Simulation summary

At the r²SCAN level, the (010) face of monoclinic KH2PO2 (C2/c, monoclinic) (top layer 2 H, then K, from the bulk band edges) shows an electron affinity of 0.3 eV.